Computed values

With DFT-r2SCAN, we obtain for a neutral O-site vacancy (2-fold site) in monoclinic Hf2BiNaO6 (space group C2/m) (cell size N_atoms = 30) a largest shift of a host atom of 1.799 Å.
With WC, we obtain for the (010) face of monoclinic ScNbO4 (scandium orthoniobate) (space group C2/c) (5.2 Å slab) (remark: doubtful: it includes the strain energy of another functional's geometry) a surface energy of 1.1 J/m2.
With WC, we obtain for the (110) surface of Be2SeTe (space group I-42d) (7.6 Å film) a calculated smallest direct gap of 3.825 eV.
Calculations on tetragonal MnBa2O4 (space group I4/mmm) with DFT-PBEsol (remark: not the ground state) yield a volume of 14 Å³/atom.